Relaxed structures from a DFT study of the etch step (*N)2(*NH)SiF + HF(g) + NH3(g) → (*N)(*NH)SiF2 + *NH + NH3(g) (HF breaking the Si-N back bond (to *N), with NH3 as the proton's relay) on β-Si3N4(0001) with 6.0 F and 6.0 NH per nm²

They can include metastable forms, forms that only their symmetry keeps from distorting, and reference structures, such as a clean host or a free molecule. Many lattices were held, and may come from another functional. Learned potentials proposed many of the starting structures, and made any amorphous part.

A slab (10 F, 31 H, 61 N and 45 Si atoms), relaxed in r2SCAN+rVV10 with the first 60 atoms held:
147
Lattice="13.1581 0 0 -6.5791 11.3953 0 0 0 25" pbc="T T F"
H 10.907 0.976 6
H 6.859 1.361 6
H 1.971 1.461 6
H 4.328 4.775 6
H 0.28 5.159 6
H 8.55 5.26 6
H -2.251 8.573 6
H 6.859 8.958 6
H 1.971 9.058 6
H 4.546 1.866 6.36
H -0.657 2.727 6.36
H 9.269 3.005 6.359
H -2.033 5.664 6.36
H 5.922 6.525 6.36
H 2.689 6.803 6.359
H 4.546 9.463 6.36
H -0.657 10.323 6.36
H -3.89 10.602 6.359
N 8.772 0 7.197
Si 10.487 0.212 7.197
Si 7.731 1.379 7.197
Si 1.52 2.207 7.197
N -0.203 2.392 7.197
N 4.609 2.426 7.197
N 8.752 2.779 7.197
N 2.193 3.798 7.197
Si 3.908 4.011 7.197
Si 1.152 5.177 7.197
Si 8.099 6.006 7.197
N -1.97 6.225 7.197
N 6.376 6.191 7.197
N 2.173 6.577 7.197
N -4.386 7.597 7.197
Si -2.672 7.809 7.197
Si 7.731 8.975 7.197
Si 1.52 9.804 7.197
N -0.203 9.989 7.197
N 4.609 10.023 7.197
N -4.406 10.375 7.197
N 4.386 0 8.649
N 10.985 1.02 8.649
N 1.97 1.372 8.649
N 6.783 1.406 8.649
Si 5.059 1.591 8.649
Si -1.152 2.42 8.649
Si 9.251 3.586 8.649
N -2.193 3.799 8.649
N 4.406 4.818 8.649
N 0.203 5.205 8.649
N 8.549 5.171 8.649
Si -1.52 5.389 8.649
Si 5.427 6.218 8.649
Si 2.672 7.384 8.649
N 4.386 7.597 8.649
N -2.173 8.617 8.649
N 1.97 8.969 8.649
N 6.782 9.003 8.649
Si 5.059 9.188 8.649
Si -1.152 10.017 8.649
Si -3.908 11.183 8.649
N 8.772 0.002 10.105
Si 10.489 0.202 10.092
Si 7.74 1.39 10.094
Si 1.507 2.21 10.092
N -0.217 2.382 10.096
N 4.62 2.413 10.107
N 8.754 2.796 10.102
N 2.191 3.797 10.107
Si 3.908 3.999 10.091
Si 1.158 5.186 10.094
Si 8.09 6.008 10.094
N -1.954 6.216 10.102
N 6.361 6.187 10.101
N 2.176 6.593 10.102
N -4.384 7.597 10.104
Si -2.666 7.797 10.094
Si 7.742 8.982 10.091
Si 1.508 9.81 10.091
N -0.22 9.985 10.106
N 4.623 10.014 10.101
N -4.402 10.393 10.105
N 10.963 1.019 11.54
N 1.976 1.395 11.546
N 6.801 1.387 11.546
N 4.37 4.825 11.534
N 0.216 5.185 11.541
N 8.563 5.194 11.54
N -2.199 8.611 11.546
N 1.994 9 11.535
N 6.797 8.974 11.536
Si 5.083 1.587 11.574
Si -1.168 2.411 11.555
Si 9.247 3.604 11.569
N -2.193 3.8 11.631
Si -1.505 5.386 11.57
Si 5.413 6.205 11.563
Si 2.669 7.408 11.562
Si 5.081 9.182 11.561
Si -1.164 9.996 11.573
Si -3.915 11.2 11.573
N 4.387 7.598 11.655
N -2.192 11.394 11.674
N -0.161 2.401 12.938
N 4.603 2.495 12.946
N 6.426 6.167 12.938
N 2.127 6.552 12.939
N -0.139 9.953 12.946
N 4.609 10.079 12.937
N -4.467 10.342 12.949
Si 10.474 0.216 12.98
Si 7.749 1.369 12.987
Si 1.521 2.238 12.974
N 8.73 2.744 12.954
Si 3.884 4.027 12.978
Si 1.156 5.17 12.981
Si 8.111 6.014 12.986
N -1.984 6.264 12.957
Si -2.689 7.799 12.988
Si 7.733 8.945 12.979
Si 1.547 9.821 12.979
N 8.779 0.003 13.137
N 2.191 3.807 13.135
N 8.772 7.593 13.133
H -0.632 2.866 13.711
H 4.665 1.987 13.82
H 9.265 2.994 13.787
H -2.051 5.674 13.787
H 5.956 6.388 13.808
H 2.565 6.84 13.806
H 4.617 9.543 13.797
H -0.606 10.193 13.813
H -3.976 10.584 13.802
F 10.957 0.993 14.288
F 6.781 1.34 14.259
F 1.975 1.43 14.286
F 4.349 4.862 14.259
F 0.239 5.165 14.283
F 8.561 5.206 14.277
F -2.233 8.657 14.258
F 6.776 8.933 14.261
F 2.045 9.002 14.257
F -2.193 3.814 14.824
H -1.57 3.315 15.456
H 0.24 2.295 15.855
N -0.662 2.483 16.285
H 12.035 1.586 16.399
H -0.486 2.874 17.204

A slab (10 F, 31 H, 61 N and 45 Si atoms), relaxed in r2SCAN+rVV10 with the first 60 atoms held:
147
Lattice="13.1581 0 0 -6.5791 11.3953 0 0 0 25" pbc="T T F"
H 10.907 0.976 6
H 6.859 1.361 6
H 1.971 1.461 6
H 4.328 4.775 6
H 0.28 5.159 6
H 8.55 5.26 6
H -2.251 8.573 6
H 6.859 8.958 6
H 1.971 9.058 6
H 4.546 1.866 6.36
H -0.657 2.727 6.36
H 9.269 3.005 6.359
H -2.033 5.664 6.36
H 5.922 6.525 6.36
H 2.689 6.803 6.359
H 4.546 9.463 6.36
H -0.657 10.323 6.36
H -3.89 10.602 6.359
N 8.772 0 7.197
Si 10.487 0.212 7.197
Si 7.731 1.379 7.197
Si 1.52 2.207 7.197
N -0.203 2.392 7.197
N 4.609 2.426 7.197
N 8.752 2.779 7.197
N 2.193 3.798 7.197
Si 3.908 4.011 7.197
Si 1.152 5.177 7.197
Si 8.099 6.006 7.197
N -1.97 6.225 7.197
N 6.376 6.191 7.197
N 2.173 6.577 7.197
N -4.386 7.597 7.197
Si -2.672 7.809 7.197
Si 7.731 8.975 7.197
Si 1.52 9.804 7.197
N -0.203 9.989 7.197
N 4.609 10.023 7.197
N -4.406 10.375 7.197
N 4.386 0 8.649
N 10.985 1.02 8.649
N 1.97 1.372 8.649
N 6.783 1.406 8.649
Si 5.059 1.591 8.649
Si -1.152 2.42 8.649
Si 9.251 3.586 8.649
N -2.193 3.799 8.649
N 4.406 4.818 8.649
N 0.203 5.205 8.649
N 8.549 5.171 8.649
Si -1.52 5.389 8.649
Si 5.427 6.218 8.649
Si 2.672 7.384 8.649
N 4.386 7.597 8.649
N -2.173 8.617 8.649
N 1.97 8.969 8.649
N 6.782 9.003 8.649
Si 5.059 9.188 8.649
Si -1.152 10.017 8.649
Si -3.908 11.183 8.649
Si 10.489 0.198 10.086
Si 7.746 1.374 10.084
Si 1.503 2.186 10.147
N -0.219 2.391 10.083
N 4.632 2.421 10.099
N 8.753 2.788 10.097
Si 3.907 3.995 10.086
Si 1.165 5.173 10.087
Si 8.093 6.013 10.089
N -1.949 6.217 10.105
N 6.362 6.184 10.1
N 2.176 6.586 10.1
N -4.383 7.6 10.106
Si -2.666 7.802 10.094
Si 7.746 8.994 10.092
Si 1.504 9.803 10.091
N -0.222 9.982 10.105
N 4.622 10.009 10.103
N -4.404 10.406 10.115
N 2.196 11.384 10.097
N 2.195 3.789 10.153
N 10.945 1.028 11.524
N 6.806 1.348 11.524
Si -1.157 2.403 11.538
N 4.357 4.847 11.521
N 0.22 5.151 11.534
N 8.57 5.187 11.53
N -2.202 8.623 11.54
N 1.985 8.983 11.536
N 6.79 8.95 11.53
N 1.948 1.415 11.619
Si 5.096 1.589 11.556
Si 9.242 3.592 11.56
Si -1.508 5.374 11.564
Si 5.421 6.219 11.56
Si 2.664 7.395 11.562
Si 5.079 9.188 11.568
Si -1.17 10.014 11.571
Si -3.932 11.236 11.599
N 4.384 0.013 11.675
N 10.959 3.794 11.652
N 4.382 7.599 11.677
N -0.143 2.397 12.882
N 4.752 2.558 12.924
N 8.689 2.735 12.936
N 6.44 6.151 12.934
N -1.96 6.287 12.941
N 2.117 6.509 12.931
N -0.144 9.954 12.945
N 4.622 10.1 12.941
N -4.474 10.305 12.943
Si 10.47 0.232 12.971
Si 7.732 1.339 12.972
Si 3.972 4.033 12.963
Si 1.129 5.139 12.972
Si 8.126 6.001 12.974
Si -2.69 7.818 12.978
Si 7.727 8.921 12.971
Si 1.542 9.811 12.978
N 8.778 7.575 13.134
N 2.2 11.385 13.127
Si 1.504 2.064 13.292
N 2.24 3.781 13.37
H 4.614 1.98 13.746
H -0.668 2.579 13.731
H 9.145 3.008 13.799
H -1.981 5.747 13.799
H 5.988 6.455 13.789
H 2.588 6.774 13.789
H 4.668 9.586 13.813
H -0.606 10.229 13.805
H -4.019 10.578 13.806
F 2.777 1.199 13.932
F 10.925 1.07 14.25
F 4.401 4.901 14.237
F 6.759 8.879 14.244
F 2.038 8.978 14.25
F 6.788 1.306 14.26
F 0.196 5.132 14.265
F 8.614 5.179 14.254
F -2.229 8.645 14.264
H 2.287 3.928 14.479
F 0.971 2.065 14.903
N 2.317 4.111 16.11
H 1.961 3.197 16.372
H 1.656 4.804 16.445
H 3.208 4.272 16.565

A slab (10 F, 31 H, 61 N and 45 Si atoms), relaxed in r2SCAN+rVV10 with the first 60 atoms held:
147
Lattice="13.1581 0 0 -6.5791 11.3953 0 0 0 25" pbc="T T F"
H 10.907 0.976 6
H 6.859 1.361 6
H 1.971 1.461 6
H 4.328 4.775 6
H 0.28 5.159 6
H 8.55 5.26 6
H -2.251 8.573 6
H 6.859 8.958 6
H 1.971 9.058 6
H 4.546 1.866 6.36
H -0.657 2.727 6.36
H 9.269 3.005 6.359
H -2.033 5.664 6.36
H 5.922 6.525 6.36
H 2.689 6.803 6.359
H 4.546 9.463 6.36
H -0.657 10.323 6.36
H -3.89 10.602 6.359
N 8.772 0 7.197
Si 10.487 0.212 7.197
Si 7.731 1.379 7.197
Si 1.52 2.207 7.197
N -0.203 2.392 7.197
N 4.609 2.426 7.197
N 8.752 2.779 7.197
N 2.193 3.798 7.197
Si 3.908 4.011 7.197
Si 1.152 5.177 7.197
Si 8.099 6.006 7.197
N -1.97 6.225 7.197
N 6.376 6.191 7.197
N 2.173 6.577 7.197
N -4.386 7.597 7.197
Si -2.672 7.809 7.197
Si 7.731 8.975 7.197
Si 1.52 9.804 7.197
N -0.203 9.989 7.197
N 4.609 10.023 7.197
N -4.406 10.375 7.197
N 4.386 0 8.649
N 10.985 1.02 8.649
N 1.97 1.372 8.649
N 6.783 1.406 8.649
Si 5.059 1.591 8.649
Si -1.152 2.42 8.649
Si 9.251 3.586 8.649
N -2.193 3.799 8.649
N 4.406 4.818 8.649
N 0.203 5.205 8.649
N 8.549 5.171 8.649
Si -1.52 5.389 8.649
Si 5.427 6.218 8.649
Si 2.672 7.384 8.649
N 4.386 7.597 8.649
N -2.173 8.617 8.649
N 1.97 8.969 8.649
N 6.782 9.003 8.649
Si 5.059 9.188 8.649
Si -1.152 10.017 8.649
Si -3.908 11.183 8.649
N 8.78 0.015 10.097
Si 10.498 0.208 10.095
Si 7.741 1.392 10.089
Si 1.487 2.181 10.138
N -0.231 2.408 10.101
N 4.609 2.409 10.1
N 8.752 2.801 10.102
Si 3.906 3.996 10.107
Si 1.161 5.174 10.104
Si 8.083 6.008 10.091
N -1.955 6.219 10.099
N 6.358 6.19 10.102
N 2.181 6.585 10.097
N 8.771 7.59 10.113
Si -2.669 7.799 10.088
Si 7.738 8.972 10.09
Si 1.52 9.825 10.08
N -0.207 9.988 10.092
N 4.628 10.018 10.104
N -4.359 10.337 10.071
N 2.19 3.771 10.17
N 10.97 1.04 11.54
N 6.795 1.393 11.531
Si -1.197 2.466 11.548
N 0.224 5.195 11.547
N 8.55 5.201 11.538
Si 2.657 7.429 11.55
N -2.182 8.613 11.53
N 2.005 9.025 11.515
Si -3.856 11.121 11.527
N 1.839 1.219 11.558
Si 5.08 1.59 11.561
Si 9.225 3.618 11.564
N 10.937 3.835 11.648
N 4.381 4.816 11.558
Si -1.491 5.405 11.565
Si 5.411 6.208 11.567
N 6.805 9.017 11.552
Si 5.073 9.189 11.574
Si -1.135 9.992 11.558
N -2.164 11.389 11.638
N 4.385 7.598 11.653
N 4.567 2.46 12.928
N -0.157 2.563 12.904
N 8.685 2.76 12.943
N 6.437 6.199 12.935
N -1.966 6.294 12.944
N 2.045 6.653 12.93
N -0.126 9.953 12.936
N 4.521 10.063 12.932
N -4.298 10.241 12.922
Si 10.459 0.236 12.978
Si 7.72 1.37 12.981
Si 3.932 4.026 13.025
Si 1.153 5.212 13.007
Si 8.116 6.018 12.983
Si -2.683 7.819 12.973
Si 7.758 8.942 12.985
Si 1.564 9.83 12.971
N 8.765 0.025 13.12
Si 1.028 1.371 13.057
N -4.371 7.582 13.143
N 2.272 3.991 13.372
F 0.145 0.118 13.515
H 4.379 1.868 13.729
H -3.663 10.347 13.705
H -0.666 2.772 13.757
H 9.126 3.048 13.808
H -1.946 5.763 13.806
H 5.966 6.42 13.804
H 2.585 6.854 13.765
H 4.644 9.583 13.815
H -0.591 10.197 13.803
F 10.911 1.082 14.256
F 6.766 1.347 14.258
F 2.026 1.443 14.297
H 2.123 3.654 14.34
F 4.587 4.772 14.293
F 0.162 5.202 14.27
F 8.592 5.191 14.264
F -2.214 8.659 14.255
F 6.799 8.936 14.259
F 2.042 9.04 14.273
N 2.107 3.645 16.336
H 3.012 3.987 16.642
H 1.411 4.297 16.684
H 1.948 2.758 16.801

A slab (10 F, 31 H, 61 N and 45 Si atoms), relaxed in r2SCAN+rVV10 with the first 60 atoms held:
147
Lattice="13.1581 0 0 -6.5791 11.3953 0 0 0 25" pbc="T T F"
H 10.907 0.976 6
H 6.859 1.361 6
H 1.971 1.461 6
H 4.328 4.775 6
H 0.28 5.159 6
H 8.55 5.26 6
H -2.251 8.573 6
H 6.859 8.958 6
H 1.971 9.058 6
H 4.546 1.866 6.36
H -0.657 2.727 6.36
H 9.269 3.005 6.359
H -2.033 5.664 6.36
H 5.922 6.525 6.36
H 2.689 6.803 6.359
H 4.546 9.463 6.36
H -0.657 10.323 6.36
H -3.89 10.602 6.359
N 8.772 0 7.197
Si 10.487 0.212 7.197
Si 7.731 1.379 7.197
Si 1.52 2.207 7.197
N -0.203 2.392 7.197
N 4.609 2.426 7.197
N 8.752 2.779 7.197
N 2.193 3.798 7.197
Si 3.908 4.011 7.197
Si 1.152 5.177 7.197
Si 8.099 6.006 7.197
N -1.97 6.225 7.197
N 6.376 6.191 7.197
N 2.173 6.577 7.197
N -4.386 7.597 7.197
Si -2.672 7.809 7.197
Si 7.731 8.975 7.197
Si 1.52 9.804 7.197
N -0.203 9.989 7.197
N 4.609 10.023 7.197
N -4.406 10.375 7.197
N 4.386 0 8.649
N 10.985 1.02 8.649
N 1.97 1.372 8.649
N 6.783 1.406 8.649
Si 5.059 1.591 8.649
Si -1.152 2.42 8.649
Si 9.251 3.586 8.649
N -2.193 3.799 8.649
N 4.406 4.818 8.649
N 0.203 5.205 8.649
N 8.549 5.171 8.649
Si -1.52 5.389 8.649
Si 5.427 6.218 8.649
Si 2.672 7.384 8.649
N 4.386 7.597 8.649
N -2.173 8.617 8.649
N 1.97 8.969 8.649
N 6.782 9.003 8.649
Si 5.059 9.188 8.649
Si -1.152 10.017 8.649
Si -3.908 11.183 8.649
N 8.772 0 10.102
Si 10.49 0.203 10.091
Si 7.739 1.386 10.092
Si 1.506 2.21 10.092
N -0.221 2.383 10.105
N 4.62 2.415 10.104
N 8.755 2.794 10.104
N 2.192 3.797 10.103
Si 3.907 4 10.091
Si 1.159 5.183 10.093
Si 8.09 6.008 10.093
N -1.958 6.214 10.104
N 6.362 6.184 10.103
N 2.179 6.59 10.101
N -4.386 7.596 10.104
Si -2.669 7.797 10.092
Si 7.741 8.983 10.091
Si 1.509 9.809 10.091
N -0.219 9.984 10.105
N 4.623 10.014 10.101
N -4.403 10.393 10.104
N 10.955 1.022 11.539
N 1.988 1.398 11.54
N 6.793 1.375 11.537
N 4.37 4.826 11.534
N 0.216 5.176 11.537
N 8.572 5.195 11.537
N -2.211 8.622 11.537
N 1.994 8.993 11.532
N 6.796 8.977 11.537
Si 5.076 1.59 11.57
Si -1.16 2.406 11.581
Si 9.247 3.601 11.57
Si -1.501 5.385 11.571
Si 5.417 6.202 11.567
Si 2.671 7.401 11.562
Si 5.079 9.183 11.562
Si -1.166 10 11.569
Si -3.915 11.203 11.569
N 4.385 -0.001 11.674
N -2.192 3.797 11.664
N 4.391 7.597 11.66
N 4.61 2.502 12.943
N 8.7 2.738 12.947
N 6.436 6.155 12.941
N -1.971 6.289 12.948
N 2.13 6.544 12.935
N -0.147 9.94 12.944
N 4.604 10.082 12.939
N -4.465 10.34 12.948
Si 10.456 0.216 12.971
Si 7.73 1.352 12.979
Si 1.529 2.231 12.977
N -0.152 2.365 12.959
Si 3.881 4.029 12.979
Si 1.152 5.164 12.983
Si 8.123 6.013 12.983
Si -2.693 7.816 12.98
Si 7.731 8.946 12.979
Si 1.538 9.81 12.975
N 2.189 3.804 13.134
N 8.771 7.595 13.135
N 2.185 11.388 13.125
H 4.66 1.986 13.814
H -0.584 2.697 13.832
H 9.174 3.001 13.805
H -1.918 5.767 13.817
H 5.963 6.364 13.813
H 2.547 6.844 13.808
H 4.564 9.527 13.786
H -0.612 10.173 13.814
H -3.939 10.559 13.786
F 10.912 1.013 14.272
F 6.769 1.326 14.255
F 2.042 1.403 14.256
F 4.349 4.865 14.257
F 0.21 5.199 14.259
F 8.607 5.195 14.262
F -2.24 8.669 14.255
F 6.778 8.942 14.265
F 2.044 8.996 14.254
F -0.938 3.06 15.623
H 0.641 0.586 15.674
H 12.283 0.098 16.05
H -0.651 2.152 15.952
N -0.151 0.768 16.284
H 0.142 0.601 17.24

A slab (10 F, 31 H, 61 N and 45 Si atoms), relaxed in r2SCAN+rVV10 with the first 60 atoms held:
147
Lattice="13.1581 0 0 -6.5791 11.3953 0 0 0 25" pbc="T T F"
H 10.907 0.976 6
H 6.859 1.361 6
H 1.971 1.461 6
H 4.328 4.775 6
H 0.28 5.159 6
H 8.55 5.26 6
H -2.251 8.573 6
H 6.859 8.958 6
H 1.971 9.058 6
H 4.546 1.866 6.36
H -0.657 2.727 6.36
H 9.269 3.005 6.359
H -2.033 5.664 6.36
H 5.922 6.525 6.36
H 2.689 6.803 6.359
H 4.546 9.463 6.36
H -0.657 10.323 6.36
H -3.89 10.602 6.359
N 8.772 0 7.197
Si 10.487 0.212 7.197
Si 7.731 1.379 7.197
Si 1.52 2.207 7.197
N -0.203 2.392 7.197
N 4.609 2.426 7.197
N 8.752 2.779 7.197
N 2.193 3.798 7.197
Si 3.908 4.011 7.197
Si 1.152 5.177 7.197
Si 8.099 6.006 7.197
N -1.97 6.225 7.197
N 6.376 6.191 7.197
N 2.173 6.577 7.197
N -4.386 7.597 7.197
Si -2.672 7.809 7.197
Si 7.731 8.975 7.197
Si 1.52 9.804 7.197
N -0.203 9.989 7.197
N 4.609 10.023 7.197
N -4.406 10.375 7.197
N 4.386 0 8.649
N 10.985 1.02 8.649
N 1.97 1.372 8.649
N 6.783 1.406 8.649
Si 5.059 1.591 8.649
Si -1.152 2.42 8.649
Si 9.251 3.586 8.649
N -2.193 3.799 8.649
N 4.406 4.818 8.649
N 0.203 5.205 8.649
N 8.549 5.171 8.649
Si -1.52 5.389 8.649
Si 5.427 6.218 8.649
Si 2.672 7.384 8.649
N 4.386 7.597 8.649
N -2.173 8.617 8.649
N 1.97 8.969 8.649
N 6.782 9.003 8.649
Si 5.059 9.188 8.649
Si -1.152 10.017 8.649
Si -3.908 11.183 8.649
N 8.772 0.002 10.105
Si 10.489 0.202 10.092
Si 7.74 1.39 10.094
Si 1.507 2.209 10.092
N -0.217 2.383 10.096
N 4.621 2.413 10.107
N 8.754 2.796 10.102
N 2.191 3.797 10.108
Si 3.908 3.998 10.091
Si 1.158 5.185 10.094
Si 8.09 6.008 10.094
N -1.954 6.216 10.101
N 6.361 6.185 10.101
N 2.176 6.593 10.102
N -4.384 7.596 10.104
Si -2.666 7.797 10.094
Si 7.742 8.982 10.091
Si 1.508 9.811 10.091
N -0.22 9.985 10.105
N 4.622 10.014 10.101
N -4.401 10.393 10.105
N 10.962 1.02 11.539
N 1.978 1.395 11.546
N 6.802 1.386 11.547
N 4.369 4.825 11.535
N 0.215 5.184 11.542
N 8.562 5.194 11.541
N -2.198 8.61 11.546
N 1.994 9 11.535
N 6.797 8.973 11.536
Si 5.084 1.587 11.573
Si -1.169 2.411 11.554
Si 9.246 3.604 11.57
N -2.193 3.8 11.631
Si -1.506 5.386 11.57
Si 5.412 6.206 11.562
Si 2.668 7.408 11.561
Si 5.081 9.183 11.562
Si -1.163 9.996 11.574
Si -3.914 11.199 11.573
N 4.386 7.598 11.655
N -2.192 11.393 11.674
N -0.159 2.398 12.936
N 4.606 2.495 12.946
N 6.424 6.167 12.937
N 2.125 6.552 12.94
N -0.138 9.953 12.946
N 4.609 10.081 12.937
N -4.467 10.341 12.949
Si 10.476 0.219 12.982
Si 7.75 1.369 12.988
Si 1.523 2.234 12.975
N 8.728 2.745 12.955
Si 3.885 4.025 12.978
Si 1.158 5.169 12.979
Si 8.108 6.014 12.986
N -1.985 6.263 12.958
Si -2.69 7.799 12.988
Si 7.733 8.944 12.979
Si 1.549 9.822 12.979
N 8.781 0.004 13.139
N 2.192 3.805 13.138
N 8.771 7.591 13.134
H -0.635 2.847 13.715
H 4.67 1.984 13.818
H 9.264 2.994 13.787
H -2.074 5.666 13.781
H 5.954 6.389 13.807
H 2.556 6.851 13.807
H 4.636 9.554 13.803
H -0.605 10.192 13.814
H -3.979 10.585 13.803
F 10.965 1.002 14.284
F 6.781 1.339 14.26
F 1.983 1.423 14.28
F 4.347 4.858 14.262
F 0.244 5.16 14.288
F 8.552 5.207 14.279
F -2.233 8.657 14.258
F 6.774 8.931 14.259
F 2.045 9.001 14.258
F 10.903 3.841 14.82
H -1.577 3.407 15.441
H -0.362 1.793 15.885
H 0.373 3.245 16.112
N -0.503 2.743 16.221
H -0.712 2.694 17.212
